Simulation summary

Within r²SCAN (VASP, relaxed, force limit: 0.07, test path: True), interfacial Si migration in Si(110)/SiO2 (model G, entry 7, route Si(0)-Si(+3)-O, Si-Si = 2.42 Å, Si-O-Si = 128 deg, strain = -2.8%) is found to have a migration energy of 1.40 eV. Within HSE06 (VASP, on a learned potential's structure, mesh: 2), P hopping along Si³⁺-NH(for O)-Si⁴⁺ at a rough Si(001)/SiO2 interface (across 5: Si-O-Si 129°) is found to have a migration energy of 0.23 eV. C migration along O-Si⁴⁺-O in a-SiO2 under +0.2% strain (model A, around site 100, Si-O-Si angles 144° and 140°) was studied in HSE06 (VASP, on relaxed structures, arrangements: 3, force limit: 0.015, test path: True), where its migration energy equals 2.13 eV. Se hopping along Ge(for Si⁰)-Si²⁺-O at a Si(111)/SiO2 interface, model C (entry 45: Si-Si 2.42 Å, Si-O-Si 139°) was studied in HSE06 (VASP, on relaxed structures, arrangements: 3, spin orbit: False, test path: True), where its migration energy equals 3.34 eV. Within HSE06 (CP2K, on relaxed structures, arrangements: 3, auxiliary basis: admm-tz2p, spin orbit: False, test path: True), the Si⁰–Ge–O diffusion step of silicon at the interface between (001)-oriented silicon and SiO2 with substitutional germanium at the Si³⁺ position (structural model A, entry 1, 2.39 Å Si–Si separation, 118° Si–O–Si angle) is found to have a migration energy of 1.27 eV. O hopping along O-Si⁴⁺-O in amorphous SiO2, model C (around 1: Si-O-Si 109° and 131°) was studied in HSE06 (VASP, on relaxed structures, arrangements: 3, test path: True), where its migration energy equals 2.10 eV. Within HSE06, H hopping along P(for O)-Si⁴⁺-O in amorphous SiO2, model B (around 31: Si-O-Si 128° and 130°) is found to have a migration energy of 3.07 eV. the Si²⁺–O–Si⁴⁺ diffusion path of As across bridge #5 (130° angle at O) at the Si(111)–SiO2 interface (model A) with +0.5% applied strain was studied in r²SCAN (CP2K, relaxed, arrangements: 3, force limit: 0.03, spin orbit: False, test path: True), where its migration energy equals 0.95 eV. Within HSE06 (CP2K, on relaxed structures, arrangements: 3, test path: True), S migration along the Sn–Se–Ge path at the Si(111)/SiO2 interface, with Sn, Se and Ge replacing Si¹⁺, O and Si⁴⁺, respectively (model C, across 20, Si–O–Si angle 135°) is found to have a migration energy of 0.26 eV. Within HSE06, the S jump along Si(0)-Si(II)-O in model B of the Si(001)–SiO2 interface strained by -1.5% (entry no. 58, Si-Si distance 2.36 Å, Si-O-Si angle 157°) is found to have a migration energy of 3.25 eV. Within HSE06 (VASP, on relaxed structures, arrangements: 3, mesh: 1, relaxer: hse06, test path: True), sodium migrating across the O–Si(IV)–O unit around site 90 in SiO2 glass (model A, 141° and 158° Si–O–Si bridges) is found to have a migration energy of 0.79 eV. As hopping along Se(for Si⁰)-Si³⁺-O at a Si(110)/SiO2 interface, model B (entry 27: Si-Si 2.42 Å, Si-O-Si 133°) at -1.2% strain was studied in HSE06, where its migration energy equals 2.57 eV. boron migration along the Si⁰–Si³⁺–O pathway in model A of the interface between (110) silicon and SiO2 (entry 34, with Si–Si bond length 2.42 Å and Si–O–Si bond angle 143°) under an applied strain of -1.2% was studied in r²SCAN (VASP, relaxed, mesh: 3), where its migration energy equals 1.82 eV.